First-principles data

zinc-blende GaAs [F-43m], As on Ga's site next to Se on As's site, charge +1, atom: Se with 3 Ga at 2.45 to 2.46 Å and 1 As at 3.02 Å, part of the defect; DFT (r2SCAN); ground-state q_Bader(Se) -0.74 e